Simulation summary

rubidium neptunium plutonium selenide (Rb₂NpPuSe₄) [P2/m, #10] by HSE06 hybrid DFT → computed minimum direct energy gap 1.60 eV